Computed values

## reactant complex of the gas-phase oxidative addition Ru(cymene) + HBr → RuH(cymene)Br, triplet; cymene: p-cymene
ωB97M-V//ωB97X-D3(BJ) (ωB97X-V for some structures) results
remark: not checked against measurements
H − H(separated reactants) at 298 K: -56.0 kJ mol⁻¹

## the reactant complex of the gas-phase ligand exchange WH3(O)Cl + BH3 → WH4(O) + BH2Cl, singlet
r2SCAN-D4//ωB97X-D3(BJ) (ωB97X-V for some structures) results
remark: not checked against measurements
H − H(separated reactants) at 298 K: -145.4 kJ mol⁻¹

## reactant-complex minimum on the gas-phase potential energy surface for the oxidative addition CoCl<sub>2</sub> + SiH<sub>2</sub>Cl<sub>2</sub> → Co(SiH<sub>2</sub>Cl)Cl<sub>3</sub>, quartet
PBE0-D3(BJ)//ωB97X-D3(BJ) results
remark: not checked against measurements
H − H(separated reactants) at 298 K: -40.7 kJ mol⁻¹

## reactant complex of the gas-phase ligand exchange Rh(C2H4)2(acac) + AlCl3 → Rh(C2H4)2Cl + Al(acac)Cl2, singlet; acac: acetylacetonate
PBE0-D3(BJ)//ωB97X-D3(BJ) results
remark: not checked against measurements
H − H(separated reactants) at 298 K: -134.1 kJ mol⁻¹

## intermediate of the reaction MoOF<sub>4</sub> + Si(OSiH<sub>3</sub>)<sub>3</sub> → MoF<sub>4</sub> + Si(O)(OSiH<sub>3</sub>)<sub>3</sub> in the gas phase, doublet, with both the old and the new bonds; second reactant: a molecular model of an E′ centre, which is a threefold Si with an unpaired electron; surface modeled: silica
PW6B95-D3(BJ)//ωB97X-D3(BJ) results
remark: not checked against measurements
H − H(separated reactants) at 298 K: -299.6 kJ mol⁻¹

## the product complex of the gas-phase ligand exchange Ni(dmap)2 + Si2H6 → NiH(dmap) + CH3N(CH3)CH2CH(CH3)OSiH2SiH3, singlet; dmap: 1-dimethylamino-2-propoxide
ωB97M-V//ωB97X-D3(BJ) results
remark: not checked against measurements
H − H(separated reactants) at 298 K: -25.5 kJ mol⁻¹

## reactant complex of the gas-phase reaction HfCpCl3 + Si(OH)(OSiH3)3 → Hf(OH)Cl3 + Si(OSiH3)3(cyclo[CHCHCHCHCH]), singlet; second reactant: a molecular model of a lone silanol; surface modeled: silica
r2SCAN-D4//ωB97X-D3(BJ) results
remark: not checked against measurements
H − H(separated reactants) at 298 K: -53.5 kJ mol⁻¹

## pre-reaction complex for the gas-phase abstraction reaction SnCl<sub>2</sub> + GeH<sub>3</sub> → SnCl + GeH<sub>3</sub>Cl, doublet
PBE0-D3(BJ)//ωB97X-D3(BJ) results
remark: not checked against measurements
H − H(separated reactants) at 298 K: -85.2 kJ mol⁻¹